First-principles data

formula	symmetry	case	method	remark	result
tetragonal ScPb2TaO6	P4/mmm	-	PET-MAD-S 1.6 (machine-learned potential)	-	V/N 13 Å^3/atom
orthorhombic RuCrAs2	Pmc21	-	DFT-HSE06	-	total magnetic moment per atom 0.8 μB per atom
monoclinic Ir2Cu	P2/m	-	MACE-MPA-0 (machine-learned potential)	without LO-TO splitting	highest optical phonon frequency at Γ 200 cm⁻¹
layered perovskite K2SrTa2O7	-	-	r²SCAN+rVV10	-	directional harmonic mean hole mass ⟨1/mh*⟩⁻¹ 1.939 mₑ
YCr2AlO6	R3	-	DFT-PBEsol	doubtful	directional harmonic mean hole mass ⟨1/mh*⟩⁻¹ 4.391 mₑ
CdZn5STe3Se2	Pm	-	DFT-r2SCAN	-	effective mass of electrons 0.13 mₑ
Ga4AlBN6	R3	-	PET-OMat-S+D3(BJ) (machine-learned potential)	-	formation enthalpy -0.8 eV atom⁻¹
orthorhombic MnFe3Pd3Ni	Pmm2	at 8 GPa	DFT-PBEsol	-	V/N 12 Å^3/atom
BeZn4Se5	I-4	on the lattice of BeCd4Se5	GLLB-SC	-	effective mass of electrons 0.12 mₑ
tetragonal Ta2RuSi2	P4/mbm	-	DFT-r2SCAN	-	elastic stiffness coefficient c44 131.7 GPa; Poisson's ratio (Voigt–Reuss–Hill average) 0.258; longitudinal wave velocity of the polycrystalline aggregate 5.995 km/s; polycrystalline shear wave velocity 3.425 km/s; elastic Debye temperature θD 459.7 K
trigonal Ag8Li	P-3m1	-2.25% uniaxial strain along [0001], other dimensions held	DFT-r2SCAN	-	mean nearest-neighbour distance 2.808 Å; shortest Ag nearest-neighbour distance 2.712 Å; maximum distance from Ag to its first-shell neighbors 2.906 Å
tetragonal Ba2Ca4TiO8	I4/mmm	-	MACE-MPA-0 (machine-learned potential)	-	shear modulus (VRH average) 43.49 GPa; Young's modulus E in the Hill approximation 112.0 GPa; elastic stiffness coefficient c11 185.2 GPa; elastic stiffness coefficient c12 45.00 GPa; elastic stiffness coefficient c13 47.42 GPa; elastic stiffness coefficient c33 145.9 GPa